Simulation summary

Formula; System; Method; Remark; Result
α-cristobalite SiO2(101) with 4.9 single silanols per nm²; "etch step (*O)3GeF + HF(g) + H2O(g) → (*O)2GeF2 + *OH + H2O(g) (HF breaking the Ge-O back bond, with H2O as the proton's relay; Ge in place of the reacting Si atom), 1.63 nm² cell"; r2SCAN+rVV10; -; "highest occupied level of the slab relative to the vacuum level before reaction -8.29 eV; E_LUMO − E_vac of the slab before reaction -2.00 eV"
Si(111) with one H on every top Si atom after H→I exchange of 2.6 per nm²; 1.15 nm² cell; HSE06//r2SCAN+rVV10; r2SCAN+rVV10 missed its lab check on level shifts; "E_VBM − E_vac of the slab -5.59 eV; conduction band minimum of the slab relative to vacuum -3.88 eV"